Simulation summary

[harmonic transition-state theory on r2SCAN+rVV10//rev-vdW-DF2] splitting of surface-bound BC into surface-bound B and C atoms on (10-12)-oriented, Si-terminated NbSi2 (remark: the same calculation in rev-vdW-DF2 missed its lab check on barriers; the saddle has no imaginary mode on a rigid slab; the surface itself rearranges; the barrier may be too low, as DFT didn't follow the whole path): log10 of the forward rate constant in s⁻¹ (200 °C) = -2.4, log10 of the forward rate constant in s⁻¹ (300 °C) = 0.3, log10 of the forward rate constant in s⁻¹ (400 °C) = 2.2, log10 of the backward rate constant in s⁻¹ (300 °C, per site at unit coverages) = 4.6
[DFT (r2SCAN)] amorphous In-Ga-Zn oxide (In:Ga:Zn = 5:1:6), In atom (bonded to 6 O; 2.70 Å from the defect) at an O vacancy holding two H (charge +2; as one H on metal and a hydroxyl; the missing O was bonded to 1 In, 1 Ga and 1 Zn; nearest metals Zn at 1.7 Å, Ga at 2.0 Å, In at 2.8 Å, Zn at 3.3 Å and Zn at 3.3 Å) (remark: not checked against measurements; a learned potential made the glass; without the cell's charged background, about 0.2 eV higher per unit of positive charge; with the core hole its sign may differ): initial-state In 1s binding-energy shift (relative to its element's mean in the defect-free film) = -0.35 eV, initial-state In 1s binding-energy shift (relative to the same atom without the defect) = 0.00 eV
[LAK on r2SCAN geometries] gallium zinc oxide (amorphous, 1 Ga per 1 Zn), Zn atom (neighbours O at 1.93, 1.94, 1.96 and 2.33 Å; nearest metal Zn at 2.89 Å; 2.58 Å from the defect) at interstitial H (charge +1; as a hydroxyl; nearest metals Ga at 2.4 Å, Ga at 2.6 Å, Zn at 2.6 Å, Zn at 2.6 Å and Zn at 2.6 Å) (remark: such values missed their lab check; a learned potential made the glass; includes a lasting rearrangement of the glass): quadrupole coupling C_Q of ⁶⁷Zn = 40.9 MHz, field-gradient asymmetry η = 0.33
[RPBE on r2SCAN geometries] TiB2 (titanium boride) [P6/mmm], Cu incorporated on the B sublattice, rich conditions defined by equilibrium with the elemental solids or by vacancy formation energies falling to zero, other intermetallic or compound phases disregarded (remark: not checked against measurements; may not be converged with the cell's size): solution energy (Ti-rich, Cu from bulk Cu) = 2.03 eV, solution energy (B-rich, Cu from bulk Cu) = 3.59 eV
[r2SCAN+rVV10] AlF3 bulk phase [R-3c], etch reaction AlF3(s) + H2(g) → AlHF2(g) + HF(g): overall reaction energy per atom removed = 5.05 eV
[detailed balance with unit sticking on r2SCAN+rVV10//rev-vdW-DF2] Al(CH3)2Cl adsorbed on Al-terminated θ-CuAl2(001) (remark: the same calculation in rev-vdW-DF2 missed its lab check on binding energies): log10 of the desorption rate constant in s⁻¹ (200 °C) = 2.5, log10 of the desorption rate constant in s⁻¹ (300 °C) = 5.0, log10 of the desorption rate constant in s⁻¹ (400 °C) = 6.7
[r2SCAN-D4//ωB97X-D3(BJ)] gas-phase dissociation CH3C≡CH → C2H + CH3, parent molecule: propyne (remark: not checked against measurements): bond dissociation energy at 0 K = 5.19 eV
[rev-vdW-DF2 on r2SCAN+rVV10 geometries] amorphous SiCN:H dielectric whose H atomic fraction is 39% (represented by Si36N22C28H54), reaction Si-N + HBr → Si-Br + H-N of one molecule with one Si-N bond, at one 1.76 Å bond picked for a low transition state, with the attacked Si bonded to 1 H, 1 N and 2 C, and the leaving N to 3 Si at angles of 112° and 128° to the bond (remark: the same calculation in r2SCAN+rVV10 missed its lab check on reaction energies; the glass is a bond-switching model): reaction energy (from the free gas and the empty glass, negative if favourable) = -0.02 eV